Zn2Hg2S3Se in #160 was studied in MACE-MPA-0 (machine-learned potential) (remark: without LO-TO splitting), where its highest phonon wavenumber at q = 0 (without LO–TO splitting) equals 299 cm-1.